Formula; Symmetry; Case; Theory; Result
Mo2WSe6; Cm, No. 8; 1 GPa; PET-OMat-S+D3(BJ) (machine-learned potential); lowest optical phonon frequency at Γ (imaginary shown as negative) 119.2 cm^-1
CrB-type VB; -; -; PET-OMAD-S (machine-learned potential); lowest optical phonon frequency at Γ (imaginary shown as negative) 285.3 cm^-1
SrZrTeO6; P312, No. 149; -; r2SCAN meta-GGA; "lowest optical phonon frequency at Γ (imaginary shown as negative) 91.22 cm^-1; average ε∞ 3.411; polarization-averaged long-wavelength refractive index 1.847; linear birefringence (e-ray index minus o-ray index) -0.233"
LuPt3B; P4mm, No. 99; -; PET-OMAD-S (machine-learned potential); lowest optical phonon frequency at Γ (imaginary shown as negative) 67.72 cm^-1
PtTe; R-3m, No. 166; -0.8% (0001) biaxial strain; r²SCAN+D3(BJ); lowest optical phonon frequency at Γ (imaginary shown as negative) 89.71 cm^-1
GeSn10C; P3m1, No. 156; -; PET-OMat-S (machine-learned potential); lowest optical phonon frequency at Γ (imaginary shown as negative) 21.67 cm^-1
Mg2AgInTe4; I-42m, No. 121; -; r2SCAN meta-GGA; "lowest optical phonon frequency at Γ (imaginary shown as negative) 40.17 cm^-1; orientation-averaged phonon thermal conductivity at room temperature 2.980 W m-1 K-1; κL perpendicular to c at room temperature 3.046 W m-1 K-1; phonon thermal conductivity along the c-axis at room temperature 2.849 W m-1 K-1; lattice thermal conductivity (κxx + κyy + κzz)/3 at room temperature with one isotope per element 3.017 W m-1 K-1"
InAl3Sb2P2; P3m1; -; PET-MAD-S 1.6 (machine-learned potential); lowest optical phonon frequency at Γ (imaginary shown as negative) 42.75 cm^-1
ZrGeO4; I41/amd, No. 141; -; rigid-ion Morse (force field); lowest optical phonon frequency at Γ (imaginary shown as negative) 121.7 cm^-1
LuGa2N3; Imm2; on the lattice of LuAl2N3; SevenNet-0+D3(BJ) (machine-learned potential); lowest optical phonon frequency at Γ (imaginary shown as negative) 104.2 cm^-1
ScIn2Al; P4/mmm, No. 123; at the lattice parameters of YIn2Al; optB88-vdW; lowest optical phonon frequency at Γ (imaginary shown as negative) 57.01 cm^-1
Hg4CdSeTe4; R3m, No. 160; -; PET-OMat-S+D3(BJ) (machine-learned potential); lowest optical phonon frequency at Γ (imaginary shown as negative) 15.06 cm^-1
Co2PtPdSi2; P4mm, No. 99; -; DFT (PBEsol); lowest optical phonon frequency at Γ (imaginary shown as negative) 104.6 cm^-1
K2NaLiSSe; Pmm2, No. 25; +0.5% (100) biaxial strain; r2SCAN meta-GGA; "lowest optical phonon frequency at Γ (imaginary shown as negative) 76.30 cm^-1; average ε∞ 3.456; polarization-averaged long-wavelength refractive index 1.859"
InSbO4; Cmcm; -; DFT (PBEsol); lowest optical phonon frequency at Γ (imaginary shown as negative) 92.31 cm^-1
Mg2CdSc6In3; C2/m; -; HSE06 hybrid DFT; lowest optical phonon frequency at Γ (imaginary shown as negative) 64.25 cm^-1
In5Sb3Se3; Pmm2; -; DFT (PBEsol); lowest optical phonon frequency at Γ (imaginary shown as negative) 25.08 cm^-1
Ta4Mo3; I4/mmm, No. 139; -; DFT (PBEsol); lowest optical phonon frequency at Γ (imaginary shown as negative) 53.24 cm^-1
LiAg2In3O6; C2/m, No. 12; -; DFT (PBEsol); lowest optical phonon frequency at Γ (imaginary shown as negative) 60.49 cm^-1
HfAgSn2; P4/mmm; -; PET-OMAD-S (machine-learned potential); lowest optical phonon frequency at Γ (imaginary shown as negative) 87.32 cm^-1
InAlBSb3; P3m1, No. 156; -; MACE-MPA-0 (machine-learned potential); lowest optical phonon frequency at Γ (imaginary shown as negative) 38.27 cm^-1
ZrPt3S8; P-3m1, No. 164; -; rVV10; lowest optical phonon frequency at Γ (imaginary shown as negative) 24.14 cm^-1
BiGeTe2; R-3m; -; MACE-MPA-0 (machine-learned potential); lowest optical phonon frequency at Γ (imaginary shown as negative) 21.30 cm^-1
Ag4AuSn; C2, No. 5; uniaxial strain ∥ [001]: -3.6%; r2SCAN meta-GGA; lowest optical phonon frequency at Γ (imaginary shown as negative) 58.65 cm^-1